Calculated properties

Q: What does rev-vdW-DF2 give for Sb6Se4S2Te3 (P-1)?
A: The effective mass of electrons is 0.13 m_0.

Task: estimate the DFT (PBEsol) result for Co2NiPd (Pmm2).
Answer: ρ_calc 10.15 g/cc, mean nearest-neighbor separation 2.472 angstrom, average distance between Ni and its 12 nearest neighbours 2.527 angstrom and average distance between Pd and its 12 nearest neighbours 2.552 angstrom

Q: What does DFT (PBEsol) give for Tl substituting for Al in Fe2Al3Si (Fd-3m) (1 in 12)?
A: The DOS within ~0.4 eV of EF is 0.606 states/eV per atom.

Task: estimate the HSE06 hybrid DFT result for a neutral Se vacancy (site 2 of 3) in Cd4HgS2Se3 (P1) (30-atom cell, from the pure elements).
Answer: formation enthalpy 2.33 eV

Q: What does vdW-DF2 give for the (001) surface of titanium copper antimonide (TiCuSb) (I4/mmm, no. 139) (13.4 Å thick layer)?
A: The DOS within ~0.2 eV of EF is 0.881 states/eV per atom.

Task: estimate the r²SCAN+SOC result for intermetallic Mg₃RhPt₂(101̄0) surface (P3̄m1, no. 164) (7.6 Å thick layer) (remark: doubtful: it includes the strain energy of another functional's geometry).
Answer: surface energy γ 1.88 J/m^2

Q: What does HSE06 hybrid DFT give for a neutral Hg monovacancy (V_Hg) (site 2 of 2) in ordered Cd₀.₂₅Hg₀.₇₅Te (P4̄m2, no. 115) (pure-element reservoirs, 32-atom supercell) (remark: doubtful: it includes the strain energy of another functional's geometry)?
A: The formation enthalpy is 2.32 eV.

Task: estimate the r2SCAN meta-GGA result for Ag6SnSb (P-6m2).
Answer: incompressibility 88 GPa

Q: What does r²SCAN+rVV10 give for intermetallic Mg₂AuSn(110) surface (P4/mmm, no. 123) (9.2 Å thick layer)?
A: The workfunction is 3.80 eV.

Q: What does HSE06 hybrid DFT give for Li substituting for Al in WAl12 (Im-3) (1 in 48)?
A: The ΔE_sub is 0.59 eV.

Q: What does SevenNet-0 (machine-learned potential) give for the neutral H interstitial (Hᵢ) in sodium silver phosphide (Na₂AgP) (Cmcm, no. 63) (pure-element reservoirs, 32-atom supercell)?
A: The formation enthalpy is -0.02 eV.

Q: What does HSE06 hybrid DFT give for a (10-10) film of LiYCu2P2 (about 14 Å thick)?
A: The DOS within ~0.2 eV of EF is 0.046 states/eV per atom.

Task: estimate the AM05 result for a Ta substitutional on Ni (Ta_Ni) in nickel silicide (NiSi₂) (Fm3̄m, no. 225) (sublattice concentration 1/8).
Answer: DOS within ~0.4 eV of EF 0.370 states/eV per atom

Q: What does r²SCAN+rVV10 give for Na2MnSnSe4 (I-4)?
A: The highest spin magnetic moment among all atomic sites is 4.402 μB.

Q: What does r2SCAN meta-GGA give for a P substitutional on Se (P_Se) (site 2 of 2) in ordered Mg₀.₅Zn₀.₅Se (Pmc2₁, no. 26) (sublattice concentration 1/16)?
A: The cell length a is 4.046 angstrom, the lattice constant b is 7.171 angstrom, the lattice constant c is 6.732 angstrom, the doped-site bond distance d_avg, averaged over the 4 nearest neighbours is 2.458 angstrom and the change in cell volume per atom is -0.426 %.

Task: estimate the r2SCAN meta-GGA result for iridium telluride (IrTe₅) (C2/m, no. 12).
Answer: DOS within ~0.2 eV of EF 0.460 states/eV per atom

Q: What does DFT (PBEsol) give for InGa₂As₂Sb (Cm, no. 8)?
A: The incompressibility is 58 GPa.

Q: What does BEEF-vdW give for the (100) surface of Cu3In (I4/mmm) (5.7 Å film)?
A: The workfunction is 4.57 eV.

Task: estimate the HSE06 hybrid DFT result for the (112̄0) surface of potassium indium oxide (KInO₂) (P6₃/mmc, no. 194) (8.3 Å thick layer).
Answer: theoretical band gap 3.13 eV

Q: What does r2SCAN meta-GGA give for a Na substitutional on Cd (Na_Cd) in copper cadmium tin telluride (Cu₂CdSnTe₄) (I4̄2m, no. 121) (sublattice concentration 1/4)?
A: The cell length a is 6.256 angstrom, the lattice constant c is 12.43 angstrom, the doped-site bond distance d_avg, averaged over the 4 nearest neighbours is 2.929 angstrom and the change in cell volume per atom is 0.555 %.

Q: What does r2SCAN meta-GGA give for the (0001) surface of beryllium oxide (BeO) (P6₃/m, no. 176) (6.9 Å thick layer)?
A: The surface energy γ is 1.33 J/m^2.

Task: estimate the vdW-DF3-opt2 result for intermetallic Pd₁₂CuSn₃ (P4/mmm, no. 123).
Answer: DOS within ~0.4 eV of EF 0.712 states/eV per atom

Q: What does HSE06 hybrid DFT give for ordered AlP₀.₂₅As₀.₂₅Sb₀.₅ (P3m1, no. 156)?
A: The enthalpy of formation is -0.41 eV atom⁻¹.

Task: estimate the MACE-MPA-0 (machine-learned potential) result for a neutral Ca monovacancy (V_Ca) (20-fold site) in intermetallic Ca₃Cu₇Ga₂ (C2/m, no. 12) (pure-element reservoirs, 36-atom supercell).
Answer: formation enthalpy 1.34 eV